Simulation summary

CaHgBr2 (space group R-3m), (11-20) surface, 10.4 Å film by optB88-vdW -> calculated E_gap 3.19 eV
Mg4Te3S (space group Amm2) by DFT (r2SCAN) -> CBM effective mass 0.28 m0